Ga vacancy near the Al$_{2}$O$_{3}$/In$_{0.5}$Ga$_{0.5}$As(110) interface, 9.1 Å into the In$_{0.5}$Ga$_{0.5}$As from interface 2, lower (110) In$_{0.5}$Ga$_{0.5}$As surface against Al$_{2}$O$_{3}$, 4 As nearest neighbours by HSE06 hybrid DFT (remark: one site in one model; this method missed its lab check) -> isotropic HFCC (75As) of the atom with the largest spin population, charge state -2 351.1 MHz